First-principles data

## Cu2HgSiSeTe3 (space group Cm, #8), biaxial ε∥ = +3%, (100) plane
MACE-MPA-0 (machine-learned potential) results
V/N: 28.7 Å³/atom

## Ne (space group Fm-3m, #225), at 4 gigapascals
mTASK results
remark: doubtful
reciprocal of the direction-averaged inverse hole effective mass: 4.745 m_0

## N-Nb2O5 (space group C2/m), -1.5% biaxial strain in the (100) plane
PBEsol results
remark: without LO-TO splitting
highest Γ-point phonon frequency: 1008 cm-1
lab value: unstrained Nb2O5 (H, P2/m): highest zone-centre phonon = 995 cm⁻¹ (298 K)

## Pd5Al3 (space group Cmmm, #65)
SCAN+rVV10 results
calculated bandgap: 0.00 eV

## LuNi4Ga2Al (space group R-3m, #166), biaxial ε∥ = -0.5%, (10-10) plane
HSE06 results
V/N: 13.8 Å³/atom

## Sr3HfMn2O9 (space group P-3m1, #164)
SevenNet-l3i5 (machine-learned potential) results
V/N: 12.4 Å³/atom

## NbMoWPt2Si6 (space group P1, #1), ordered P1 structure with 0% unlike-atom pairs
r²SCAN+SOC results
remark: doubtful: the average over energy may be far from the value at the Fermi level itself, and can even change the other way
density of states within about 0.4 eV of the Fermi energy: 0.442 states/eV per atom

## Cd3ZnS3Se (space group R3m, #160)
PBEsol results
density of states within about 0.2 eV of the Fermi energy: 0.129 states/eV per atom